Calculated properties

[DFT (PBEsol)] CsRbOsO4 [I-4], (100) surface, 13.2 Å film: γ_surf = 0.15 J/m^2
[r2SCAN meta-GGA] Cu₂Pt₃W [#123], (110)-oriented surface, 3.9 Å thin film: γ_surf = 2.25 J/m^2
[HISS] Ti₃Zr₃Ge₂Si [#189], (10-10)-oriented surface, 18.2 Å thin film (remark: doubtful: it includes the strain energy of another functional's geometry): γ_surf = 2.40 J/m^2
[r2SCAN meta-GGA] Ba2SrCa [P4mm], (110) surface, 13.5 Å film: γ_surf = 0.38 J/m^2
[DFT-LDA] AgBa₂Si [#160], (11-20)-oriented surface, 9.1 Å thin film (remark: doubtful: it includes the strain energy of another functional's geometry): γ_surf = 0.72 J/m^2
[DFT-LDA] CuScOS [#129], (100)-oriented surface, 10.8 Å thin film (remark: doubtful: it includes the strain energy of another functional's geometry): γ_surf = 0.88 J/m^2
[PET-MAD-S 1.6 (machine-learned potential)] Bi₂SnBa₂ [#36], (100)-oriented surface, 4.7 Å thin film: γ_surf = 0.53 J/m^2
[MACE-MPA-0 (machine-learned potential)] ZnCuSrGe₂ [#129], (100)-oriented surface, 6.4 Å thin film: γ_surf = 0.74 J/m^2
[rev-vdW-DF2] BiPd₂Ca₂ [#127], (100)-oriented surface, 7.8 Å thin film (remark: doubtful: it includes the strain energy of another functional's geometry): γ_surf = 0.96 J/m^2
[r2SCAN meta-GGA] BiLaO₃ [#62], (100)-oriented surface, 6.5 Å thin film: γ_surf = 0.74 J/m^2
[r2SCAN meta-GGA] Ag₂PtMg₆ [#164], (10-10)-oriented surface, 12.2 Å thin film: γ_surf = 0.95 J/m^2
[DFT-LDA] Ga₃In₂AsSb₄ [#44], (010)-oriented surface, 6.6 Å thin film (remark: doubtful: it includes the strain energy of another functional's geometry): γ_surf = 0.66 J/m^2